θ-CuAl<sub>2</sub> (-5 -3 4)/(-3 2 1) asymmetric 31° grain boundary doped with interstitial oxygen, rank 3 among 88 sites, lowest MLIP energy first, solute density 0.91 nm⁻² by r²SCAN (remark: not checked against measurements) → energy of segregation from the most favourable site in bulk CuAl<sub>2</sub> (negative if exothermic) 0.07 eV